compound; symmetry; system; method; remark; result
non-crystalline SiO₂ with free OH at an areal density of 1.4 nm⁻²; -; etch step (*O)3Si(OH) + HF(g) + H2O(g) → (*O)3SiF + H2O(g) + H2O(g) (HF replacing OH, with H2O as the proton's relay), at the silicon atom originally bound to oxygen at 1.62, 1.63, 1.65 and 1.66 Å, with the 1.62 Å bond being cleaved, 1.45 nm² slab model; HSE06-D3(BJ)//r2SCAN+rVV10; "not checked against measurements; one patch of a glass that a learned potential made; one site of one small amorphous model; the surface is metastable, as it has a lower form"; "co-adsorption energy of both molecules before reaction (negative if bound) -1.23 eV; reaction energy (from the separated reactants to the separated products) -0.36 eV; reaction energy (from the separated reactants to the adsorbed products, before desorption) -1.07 eV; desorption energy of both gaseous products 0.71 eV"
m-HfO₂ (111) slab in vacuum (P21/c, 6 cation layers); -; bare, doped with 2 N for O and 1 O vacancy per 49 Å² cell, dopants in the second cation layer; PBEsol on r2SCAN+rVV10 geometries; "the same calculation in r2SCAN+rVV10 missed its lab check; includes a lasting rearrangement of the host; includes a move of the O vacancy to the surface"; segregation energy from the film's middle (negative if favorable) -0.360 eV per N
otherwise H-covered Si(110); -; "reaction C2H2(g) → C2H2* (addition to dangling bonds; one C atom bonds to each site) at two top atoms that face each other across a trough (bare Si and bare Si), 1.25 nm² cell"; r2SCAN+rVV10; not checked against measurements; "adsorption energy before reaction (negative if bound) -0.15 eV; reaction energy (from the separated reactants to the product) -3.00 eV"
amorphous oxide of In and Ga in the atomic ratio 1:5; -; "O atom (bonded to 2 In and 1 Ga; 3.44 Å from the defect) at an O vacancy holding two H (charge +2; as one H on metal and a hydroxyl; the missing O was bonded to 3 Ga; nearest metals Ga at 1.8 Å, Ga at 2.1 Å, Ga at 2.1 Å, Ga at 3.1 Å and Ga at 3.6 Å)"; HSE06 on r2SCAN geometries; "such values missed their lab check; a learned potential made the glass"; quadrupole coupling C_Q of ¹⁷O 5.89 MHz
rutile SnO2; P42/mnm; Ta on Sn's site next to a vacancy of Sn, charge -2, spin 1/2, about C1 symmetry; r2SCAN on HSE06 geometries; -; "net spin on all the O atoms 1.02 electrons; net spin on all the Sn atoms -0.02 electrons; net spin on all the Ta atoms 0.00 electrons"
solid B3N3Cl6 (SMILES ClB1N(Cl)B(Cl)N(Cl)B(Cl)N1Cl); -; molecular crystal, space group R3, 1 formula unit per primitive cell; rev-vdW-DF2; "this method missed its lab check on differences between like compounds; melting and decomposition are ignored; this functional's sublimation energies depend on the pseudopotentials"; "log10 of the vapor pressure in Pa (25 °C) -2.4; log10 of the vapor pressure in Pa (75 °C) 0.1; log10 of the vapor pressure in Pa (125 °C) 2.0; log10 of the vapor pressure in Pa (175 °C) 3.5; sublimation temperature at a vapor pressure of 1 Torr 400 K"
clean anatase TiO₂(101) surface; -; reaction Ta(NMe2)5 → Ta(NMe2)4* + NMe2* (dissociative adsorption), 1.16 nm² supercell; HSE06-D3(BJ)//r2SCAN+rVV10; "r2SCAN+rVV10 missed its lab check on barriers; a lower path may exist; crowded by its periodic images"; "activation barrier (from the adsorbed state) 0.75 eV; transition-state energy (relative to the separated reactants) -1.00 eV; reverse barrier 0.92 eV; overall barrier (largest rise from any state to a later one) 0.75 eV"
c-diindium trioxide; -; defect pair of substitutional nitrogen on the oxygen site and substitutional magnesium on the indium site (NO–MgIn), minimum-energy configuration at every charge state; DFT-r2SCAN; "the pair may not be bound; the supercell may bias an open shell's anisotropy; not checked against measurements"; "slope of the formation energy with tensile biaxial strain in the (001) plane (charge -1, Fermi level at the valence band top, minimum over orientations) 3 meV/%; slope of the formation energy with tensile biaxial strain in the (001) plane (charge -1, Fermi level at the valence band top, maximum over orientations) 31 meV/%; slope of the formation energy with tensile strain under uniaxial stress along [110] (charge -1, Fermi level at the valence band top, minimum over orientations) -3 meV/%; slope of the formation energy with tensile strain under uniaxial stress along [110] (charge -1, Fermi level at the valence band top, maximum over orientations) 11 meV/%"
a bilayer of GaSe-type Ga2SSe (S-Ga-Ga-Se from the bottom) on SnS2 in AbC AccA stacking; -; sites lettered from the bottom, anions in capitals, strained to a common lattice; r2SCAN+rVV10; not checked against measurements; "interlayer spacing between the facing atomic planes 3.129 Å; electrostatic potential step (vacuum above minus below) 253.1 mV; interlayer shear mode of rigid layers 16.4 cm-1; interlayer breathing mode of rigid layers 30.1 cm-1; electron transfer from the lower layer to the upper -1.62 ×10¹² cm⁻²"
zincblende cadmium(II) telluride; F4̄3m, cubic; substitutional bismuth on the cadmium site (BiCd); r2SCAN+rVV10; -; "distance from the Bi atom to its nearest neighbour, Te (charge 0) 2.98 Å; displacement of the Bi atom from the lattice site (charge 0) 0.96 Å"
diamond-cubic germanium; -; cobalt substitutional (CoGe), charge-neutral, 1 unpaired spin; HSE06 (partly with r2SCAN force constants) + T-matrix; "not checked against measurements; leaves out scattering by the defect's spin or reorientation; from a small supercell, whose images affect the defect strongly"; lowest resonant phonon-scattering frequency (sharp or broad, from the scattering phase shifts) 1.8 THz
rutile TiO2 with 2 Ga for Ti and 1 O vacancy in 8 formula units; -; lowest arrangement found, (110) film clamped to the lattice of SnO2, space group P1, the ideal rutile cell's axes a ≤ b; DFT (LDA); "not checked against measurements; for one orientation of the dopants; the film keeps a shear from its dopants' order"; "lattice constant a 4.498 Å; lattice constant b 4.544 Å; lattice constant c 3.192 Å"
zinc monosulfide; F4̄3m, cubic; substitutional N on the S site at the Zn-core 30° Shockley partial, Burgers vector 1/6⟨112⟩, line along ⟨110⟩, glide plane (111), core structure: glide set, unreconstructed, one defect per 15.2 Å of line; DFT-r2SCAN; not checked against measurements; transition level above the bulk valence band (0/-1, in the bulk) 0.12 eV
3C-carborundum; -; defect pair of the hydrogen interstitial and a carbon antisite on the silicon site (Hᵢ–C(Si)), 3C polytype, charge 0, C3v symmetry, local vibrational mode: the 3rd highest of 5, mostly of atoms other than the defect's H and C, degenerate, in a phonon gap; PBEsol at r2SCAN's lattice; its lab check passed, but had no case like this; harmonic wavenumber 711 cm-1
near-interface V_As in a pseudomorphic In₀.₅Ga₀.₅As/InP(001) heterostructure; -; 9.6 Å from interface 2 on the In₀.₅Ga₀.₅As side, at a site with 2 Ga and 2 In nearest neighbours; DFT-HSE06; "one site in one model; one charge is only metastable; not converged with the cell's size; this method missed its lab check"; "transition level above valence band of InP (0/-1) 1.15 eV; transition level below conduction band of InP (0/-1) 0.17 eV; transition level above valence band of In0.5Ga0.5As (-1/-2) 1.15 eV; transition level below conduction band of In0.5Ga0.5As (-1/-2) -0.64 eV; transition level above valence band of InP (-1/-2) 1.61 eV; transition level below conduction band of InP (-1/-2) -0.29 eV"
β-gallium sesquioxide; -; substitutional selenium on the oxygen site (SeO), charge +3, spin 1/2, on the O site with 3 Ga at a mean 1.91 Å, about C1 symmetry, nucleus: O with 3 Ga at 1.85 to 1.97 Å, 2.95 Å from the atom with the most spin; r2SCAN on HSE06 geometries; "this charge is never the stable one; in a test radical the isotropic part was over 25% off the all-electron value"; "isotropic ¹⁷O hyperfine coupling a -21.1 MHz; axial ¹⁷O hyperfine coupling b (A∥ = a + 2b) -9.97 MHz"
AlN(0001), with OH on three in four of the top Al atoms and H2O on the rest; -; "Cl atom (bonded to Si; accepting an H bond from O; one of 2 alike) of intact adsorbed SiCl4, coverage 1.00 per nm²"; HSE06 ΔSCF on r2SCAN+rVV10 geometries; "its lab check passed, but had no case like this; the slab has an unscreened polarization field; the surface is metastable, as it has a lower form; partly dissociated, with a bond stretched by over 18%; the slab's own field lowers the top's lines by roughly 0.55 eV against the substrate's; a bond of the surface opens"; core-level Cl 2p3/2 binding energy (from the vacuum level of the adsorbate-free surface, calibrated to one measured line) 204.19 eV
fluorinated wurtzite ZnO(10-10), with 11.9 F per nm²; -; "C atom (in C5H7O2; bonded to 3 H and C; one of 2 alike) of reacted acetylacetone (enol) (split into C5H7O2 (on Zn) and H (on O)), coverage 0.75 per nm²"; HSE06 ΔSCF on r2SCAN+rVV10 geometries; "not checked against measurements; the surface is metastable, as it has a lower form; other products may be lower"; core-level C 1s binding-energy shift (relative to C bonded to 3 H and C in gaseous Hacac, a mean over 2 such atoms) -0.03 eV
GaAs(110) with one OH on each top Ga and one H on each top As; -; etch step *Ga + *AsH + HF(g) + H2O(g) → *Ga-F + *AsH-H + H2O(g) (HF splitting its H-F bond over Ga and AsH, with H2O as the proton's relay), 1.35 nm² supercell; HSE06-D3(BJ)//r2SCAN+rVV10; "not checked against measurements; the surface is metastable, as it has a lower form"; "co-adsorption energy of both molecules before reaction (negative if bound) -1.30 eV; reaction energy (from the separated reactants to the separated products) 0.11 eV"
zinc blende Al₀.₆₇Sc₀.₃₃N co-doped with 8.33% Ca and 8.33% Hf on the cation sites; -; relaxed lattice parameters and positions (zero stress), one Al₂₄Sc₁₆Hf₄Ca₄N₄₈ SQS, no configurational averaging; DFT-r2SCAN; not checked against measurements; lattice constant a 4.656 Å
CF₂C(O)CC(CF₃)O* → CF₃C(O)CC(CF)O* + F* on Rh(100); -; -; rev-vdW-DF2; not checked against measurements; reaction energy (each species adsorbed separately) -0.70 eV
wurtzite gallium mononitride; P6₃mc, hexagonal; defect pair of substitutional zinc on the gallium site and substitutional arsenic on the nitrogen site (ZnGa–AsN), minimum-energy configuration at every charge state; DFT-r2SCAN; "the spin is unsure; not checked against measurements"; "transition level above valence band (+1/0) 0.19 eV; pressure coefficient of the transition level's height above the valence band (+1/0) 2 meV/GPa; pressure coefficient of the transition level's depth below the conduction band (+1/0) 34 meV/GPa"
fourth transition state for breaking the Si-N bond of Si(NH₂)₂(OH)-NHSiH₃ by H₃PO₄ in water, with Si(NH₂)₂(OH)-NHSiH₃ as a cluster model of silicon nitride; -; "2 further explicit waters, etchant at 1 mol/L, associative path; at this point: Si-N breaks"; ωB97M-V/SMD//B3LYP-D4; -; "intrinsic atomic orbital charge on the central Si 1.83 e; intrinsic atomic orbital charge on the leaving N -1.03 e"
transfer of one hydrogen atom from CH₃CH₂I* to the surface, leaving CH₂CH₂I*, on Ir(111) initially covered with 1.9 EtCp groups/nm²; -; supercell area of 1.61 nm²; harmonic transition-state theory on rev-vdW-DF2; "this method missed its lab check on clean surfaces' barriers; further bonds break past the saddle"; "log10 of the forward rate constant in s⁻¹ (200 °C) 10.7; log10 of the forward rate constant in s⁻¹ (300 °C) 11.1; log10 of the forward rate constant in s⁻¹ (400 °C) 11.4; log10 of the backward rate constant in s⁻¹ (300 °C, per site at unit coverages) 11.4"